First-principles data

Formula & Symmetry & Method & Free-carrier plasma frequency [eV] & Root mean square (RMS) electron velocity on the Fermi surface [×10⁵ m/s] & ρ_0λ product [×10⁻¹⁶ Ω m²] & Minimum plasma energy ħω_p [eV] & ω_p,max [eV] & Best-axis ρλ [×10⁻¹⁶ Ω m²] \\
\hline
Cr8P5 & Amm2 & r²SCAN & 1.66 & 1.89 & 37.7 & 0.84 & 2.32 & 21.7 \\